Computed values

BaAu2O2 (space group #141) was studied in G₀W₀@r2SCAN (with r2SCAN's spin-orbit coupling added), where its calculated lowest direct G₀W₀ quasiparticle gap including SOC equals 2.65 eV and its lowest direct bandgap relative to the fundamental bandgap (one-shot GW with spin-orbit interaction) equals 0.00 eV.

Within G₀W₀@r2SCAN (with r2SCAN's spin-orbit coupling added), As2S9 (space group R32) is found to have a calculated lowest direct G₀W₀ quasiparticle gap including SOC of 4.01 eV and a lowest direct bandgap relative to the fundamental bandgap (one-shot GW with spin-orbit interaction) of 0.07 eV.

Within G₀W₀@r2SCAN (with r2SCAN's spin-orbit coupling added), Na2SrGeS4 (space group #121) is found to have a calculated lowest direct G₀W₀ quasiparticle gap including SOC of 4.60 eV and a lowest direct bandgap relative to the fundamental bandgap (one-shot GW with spin-orbit interaction) of 0.00 eV.

CaGa2O4 (space group #14) was studied in G₀W₀@r2SCAN (with r2SCAN's spin-orbit coupling added), where its calculated lowest direct G₀W₀ quasiparticle gap including SOC equals 5.53 eV and its lowest direct bandgap relative to the fundamental bandgap (one-shot GW with spin-orbit interaction) equals 0.00 eV.

CaLu2ZrTe6 (space group #12) was studied in G₀W₀@r2SCAN (with r2SCAN's spin-orbit coupling added), where its calculated lowest direct G₀W₀ quasiparticle gap including SOC equals 1.73 eV and its lowest direct bandgap relative to the fundamental bandgap (one-shot GW with spin-orbit interaction) equals 0.56 eV.

Zr3TeO8 (space group P21/c) was studied in G₀W₀@r2SCAN (with r2SCAN's spin-orbit coupling added), where its calculated lowest direct G₀W₀ quasiparticle gap including SOC equals 4.82 eV and its lowest direct bandgap relative to the fundamental bandgap (one-shot GW with spin-orbit interaction) equals 0.19 eV.

Within G₀W₀@r2SCAN (with r2SCAN's spin-orbit coupling added), K16Hg5Te8 (space group #123) is found to have a calculated lowest direct G₀W₀ quasiparticle gap including SOC of 1.91 eV and a lowest direct bandgap relative to the fundamental bandgap (one-shot GW with spin-orbit interaction) of 0.00 eV.

Within G₀W₀@r2SCAN (with r2SCAN's spin-orbit coupling added), ordered Cd0.75Zn0.25Te (space group #215) is found to have a calculated lowest direct G₀W₀ quasiparticle gap including SOC of 1.63 eV and a lowest direct bandgap relative to the fundamental bandgap (one-shot GW with spin-orbit interaction) of 0.00 eV.